Compound  Space group  Functional  Shear modulus (Hill average) [GPa]  Young's modulus (Hill average) [GPa]  Poisson's ratio (Hill average)  Longitudinal speed of sound in a polycrystal [km/s]  Transverse speed of sound in a polycrystal [km/s]  Elastic Debye temperature [K]
TiMo2CN2  Cm  SevenNet-l3i5 (machine-learned potential)  121.5  315.6  0.298  7.475  4.007  613.7